Formula; Symmetry; System; Method; Remark; Result; expt.
CuMgS2; C2/m, no. 12; -; DFT (PBEsol); -; volume per atom 16.9 Å3/atom; -
Ga5P2As3; R3m, no. 160; bismuth incorporated on the arsenic sublattice (Bi_As) (site 2 of 3), 1 out of 12; DFT (PBE); doubtful: it includes the strain energy of another functional's geometry; energy of substitution 1.27 eV; -
MnSb2F12; P-1, no. 2; atomically thin sheet, layer count 2; DFT (LDA); -; magnetic moment 0.33 Bohr magnetons per atom; -
ZrSiC2; P6_3mc, no. 186; (10-10) face, 14.3 Å thick; HSE06@PBE; -; valence band maximum below the vacuum level 3.50 eV; -
ScZrCu2; P4/mmm, no. 123; -; DFT (r2SCAN); -; "DOS near EF (about ±0.2 eV) 0.990 states/eV per atom; ⟨vF⟩ 2.985 10⁵ m/s"; -
hafnium titanate; I4_1/amd, no. 141; (110) face, 7.2 Å thick; DFT (PBE); -; calculated minimum direct energy gap 3.007 eV; -
Ga3AlAs4; Cm, no. 8; (010) face, 8.1 Å thick; PBE+D3(BJ); -; calculated bandgap 1.44 eV; Ga0.75Al0.25As (alloy, F-43m): band gap = 1.81 eV (film, 300 K, direct, reflectivity)
InGaAlAs3; Imm2, no. 44; -; DFT (LDA); -; "calculated largest spacing between adjacent energy levels near the Fermi level 0.342 eV; calculated highest occupied to lowest unoccupied eigenvalue gap 0.342 eV"; -